As<sub>3</sub>Fe<sub>4</sub>La<sub>8</sub>N<sub>12</sub>SiTi<sub>4</sub> (#6) by r2SCAN meta-GGA (remark: the magnetic order is undecided) → net magnetic moment μ 0.0 Bohr magnetons per atom
MnN<sub>2</sub>NbZr (#129) by r2SCAN meta-GGA → K<sub>0</sub> 217 GPa
H<sub>2</sub>NiPd<sub>5</sub>Tl<sub>2</sub> (#123) by DFT (PBEsol) → shear elastic modulus 56 GPa, Young's modulus of elasticity 151 GPa
Gd<sub>3</sub>O<sub>12</sub>Tl<sub>5</sub> (#164) by r2SCAN meta-GGA → formation energy from the elements -1.8 eV atom⁻¹
BiO<sub>4</sub>Ru (#4) by a test of r²SCAN's magnetic order (no splitting calculated) (remark: not an altermagnet) → mean AM spin splitting at the HSE06 level 0.000 eV
Ga<sub>2</sub>Mn<sub>3</sub>Ni<sub>7</sub>Y<sub>6</sub> (#12) by r2SCAN meta-GGA → volume 17 Å³/atom
alpha-MoSi<sub>2</sub> (#139) by DFT (PBEsol) → ρ 6.35 g/cm^3, energy above the convex hull of competing phases -192 meV/atom, density of states at the Fermi energy 0.08 per eV per atom; vs experiment: density 6.26 g/cm³ (theoretical full density)
Ba<sub>2</sub>O<sub>5</sub>Sr<sub>3</sub> (#2) by r2SCAN meta-GGA → volume 19 Å³/atom